Calculated properties

compound  symmetry  case  theory  O–Al nearest-neighbour bond length for charge +1 [Å]  off-center displacement of O (charge state +1) [Å]  O–Al nearest-neighbour bond length for charge -1 [Å]  off-center displacement of O (charge state -1) [Å]
ordered Ga0.875Al0.125As  F-43m, #216  O_As, an ordered alloy, on the 16e site with 1 Al + 3 Ga neighbours at a mean 2.45 Å  DD-RSH-CAM  1.83  0.51  1.76  0.84